Task: estimate the optB86b-vdW result for the CrHfSi(0 1 0) surface (Pnma) (6.8 Å thick) (remark: doubtful: it includes the strain energy of another functional's geometry).
Answer: surface energy 2.74 J/m2